Simulation summary

adsorbate-free AlN(10-10), reaction N2H4 → NHNH2* + H* (dissociative adsorption), cell cross-section 0.93 nm² parallel to the surface by r2SCAN+rVV10 → Bader charge of the reacting Al atom at the transition state 2.49 e, Bader charge of the reacting H atom at the transition state 0.49 e
O-deficient site (V_O) with 2 F added, close to the a-HfO<sub>2</sub>/a-SiO<sub>2</sub> interface, at a depth of 2.0 Å in amorphous HfO<sub>2</sub> from interface 1 by DFT-HSE06 (remark: one site in one model; a nearby site is lower; a lower state of another sort isn't counted; not checked against measurements) → binding energy (positive if bound) relative to 2 free F atoms (charge +1 before and after) 8.81 eV
Fe(C<sub>2</sub>H<sub>8</sub>N<sub>2</sub>)(OH)(H<sub>2</sub>O)<sub>3</sub>⁺ (aq), octahedral, quintet, ligand bound by 2 amine N; ligand, in any protonation state: ethylenediamine by B3LYP-D4/C-PCM with 12 explicit outer waters → mean bond length from Fe to the ligand's amine N 2.214 Å, mean bond length from Fe to hydroxide 2.027 Å, mean bond length from Fe to water 2.259 Å, number of hydrogen bonds donated to the outer waters 8, number of hydrogen bonds accepted from the outer waters 5
wurtzite CdSe (P63mc) with Br on 2.78% of the Se sites (4.9×10²⁰ cm⁻³), periodic array of neutral dopants, at the undoped r2SCAN+rVV10 lattice, no spin-orbit coupling by TASK on r2SCAN geometries (remark: the same calculation in HSE06 missed its lab check) → theoretical change in the band gap (undoped host with as many electrons in jellium) -0.040 eV, rise of the absorption edge (undoped host with as many electrons in jellium) 1.070 eV, optical effective mass (undoped host with as many electrons in jellium) 0.339 m_e, unscreened plasma energy (undoped host with as many electrons in jellium) 1.41 eV